First-principles data

Calculations on a freestanding sheet of Po₂Bi₂S (bilayer, 180° twist, Po on top of Po) with rev-vdW-DF2 yield an E_vac − E_VBM of 5.0 eV.
With HSE06+D3, we obtain for a freestanding sheet of NiO₂ (bilayer, parallel stacking, O over Ni) an E_vac − E_VBM of 9.7 eV.
Calculations on a freestanding sheet of PbAt₂ (bilayer, parallel stacking, At over Pb) with HSE12 yield an E_vac − E_VBM of 6.4 eV.
Calculations on a freestanding sheet of InGaSSe₂ with sX-LDA (remark: doubtful) yield an E_vac − E_VBM of 5.3 eV.
With rVV10, we obtain for a freestanding sheet of GeP (parallel-stacked bilayer, P on top of P) an E_vac − E_VBM of 5.5 eV.
With r²SCAN-L, we obtain for a freestanding sheet of GaAlSeS (bilayer, parallel stacking, Se over S) (remark: doubtful) an E_vac − E_VBM of 5.1 eV.
Calculations on a sheet of HfSSe (two layers, parallel, Se over S) with PBE0@PBE (remark: doubtful) yield an E_vac − E_VBM of 6.6 eV.
With r²SCAN+D3(BJ), we obtain for a sheet of LaFI2 (two layers, parallel, I over La) an E_vac − E_VBM of 6.8 eV.
Calculations on a freestanding sheet of ZrSeHI (180°-twisted bilayer, Se-on-I stacking) with HSEsol (remark: doubtful) yield an E_vac − E_VBM of 3.3 eV.